At the TASK level, Cu on In's site near the interface of amorphous HfO2 on amorphous In3GaZn2O8 (0.6 Å into the amorphous In3GaZn2O8 from interface 2, at a site bonded to 6 O) (remark: one site in one model; the glass itself may hold the carrier; includes a wider rearrangement of the stack; involves a charge at which the stack's own anions bond to each other; a broken-symmetry spin state) shows a Fermi level above the amorphous In3GaZn2O8 VBM at which charge states +2 and +1 have equal formation energy of 0.13 eV.